Simulation summary

When hexagonal Zr4RuAlN2 in P-6m2, no. 187 is calculated with HISS, the electronic density of states near the Fermi level (within about 0.2 eV) is 0.388 states/eV per atom.
When trigonal Pt2AgGa2 in P-3m1, no. 164 is calculated with r2SCAN (remark: without LO-TO splitting), the highest phonon wavenumber at q = 0 (without LO–TO splitting) is 203 cm^-1.
When Mo4Ir3Pt in Cmm2 is calculated with PET-OMat-S (machine-learned potential), the enthalpy of formation is -0.3 eV/atom.
We ran r2SCAN+rVV10 on orthorhombic NbMo5 in Cmmm, no. 65 and found that its electronic density of states near the Fermi level (within about 0.2 eV) is 0.497 states/eV per atom.
When CaMgPt2Al in I-4m2 is calculated with PET-OMAD-S (machine-learned potential), the atomic volume is 19 Å3/atom.
When cubic V6CoPd in Pm-3, no. 200 is calculated with r2SCAN, the enthalpy of formation is -0.1 eV/atom.
When cubic ZrVW4 in F-43m, no. 216 is calculated with PBEsol (remark: without LO-TO splitting), the highest phonon wavenumber at q = 0 (without LO–TO splitting) is 292 cm^-1.
We ran PET-OMat-S (machine-learned potential) on monoclinic Mn2GaC in C2/m, no. 12 and found that its lowest q = 0 optical phonon frequency ν_opt (minus sign if imaginary) is 104.4 cm^-1.
We ran r2SCAN on tetragonal Mg5Se2Te3 in I-4m2, no. 119 (-1.6% uniaxial strain along [001]) and found that its average Poisson strain is 0.640 %.
When monoclinic PbSnTeSe in P21/m, no. 11 (+3.6% shear strain between [100] and [010]) is calculated with HSE06, the theoretical direct band gap is 0.514 eV.
We ran HISS on monoclinic Ba2Cu2HfSe5 in C2/m, no. 12 and found that its hole effective mass mh* harmonically averaged over directions is 0.430 mₑ.
We ran r2SCAN on monoclinic MgCd2ZnSe4 in Pm, no. 6 (at 2 GPa) and found that its εs is 8.
When orthorhombic CdZr3N in Pmmm, no. 47 is calculated with r2SCAN, the electronic density of states near the Fermi level (within about 0.2 eV) is 0.568 states/eV per atom, the isotropically averaged Drude plasma energy is 3.342 eV and the direction-averaged ρλ is 18.18 10⁻¹⁶ Ω m².
When tetragonal Nb2PtPd in P4/mmm, no. 123 is calculated with rSCAN, the electronic density of states near the Fermi level (within about 0.2 eV) is 0.690 states/eV per atom.
When triclinic Cs3La3Te2S4 in P1, no. 1 is calculated with TM, the energy of mixing ΔE_mix (reference states: CsLaTe2 and CsLaS2, both in space group R3m) is 30.39 meV per atom.
When tetragonal CaMgO2 in P4/nmm, no. 129 is calculated with LDA, the enthalpy of formation is -3.0 eV/atom.
We ran r2SCAN on monoclinic Zn3Al in C2/m, no. 12 (-1% biaxial strain in the (010) plane) (remark: doubtful: the k-mesh, or the interpolation on it, may be too coarse) and found that its atomic volume is 15 Å3/atom.
When orthorhombic Hf2MoN in Immm, no. 71 is calculated with PBEsol, the atomic volume is 16 Å3/atom.
When cubic FeCu4In in F-43m, no. 216 is calculated with PBEsol (remark: not the ground state), the bulk modulus K is 139 GPa.
We ran SevenNet-l3i5 (machine-learned potential) on LiAuF4 in I4/mcm (remark: without LO-TO splitting) and found that its highest phonon wavenumber at q = 0 (without LO–TO splitting) is 534 cm^-1.
We ran HSE06+D3(BJ) on Y4O4I3Br in Cm and found that its atomic volume is 22 Å3/atom.
When tetragonal Cu4SnTe4 in I-42m, no. 121 is calculated with r2SCAN+SOC, the enthalpy of formation is 0.0 eV/atom.
We ran SG4 on InGa2P3 in P3m1 (+1.6% biaxial strain in the (0001) plane) and found that its atomic volume is 22 Å3/atom.
When hexagonal SrRh3Zn2 in P6/mmm, no. 191 is calculated with SevenNet-0 (machine-learned potential), the stiffness matrix element C44 is 43.33 GPa, the VRH Poisson's ratio is 0.336, the polycrystalline longitudinal sound velocity is 4.632 km s⁻¹, the polycrystalline shear wave velocity is 2.304 km s⁻¹ and the Debye temperature (elastic) is 292.6 K.